Calculated properties

* B substituting for Si at the Σ5 (310)[001] symmetric tilt grain boundary in fluorite CoSi2, 1.12 solute atoms per nm²: r²SCAN (remark: a lower structure may exist) shortest B-Co distance 1.96 Å, shortest B-Si distance 2.09 Å, Bader charge of the B solute -0.76 e, expansion normal to the boundary, relative to the clean one -0.04 Å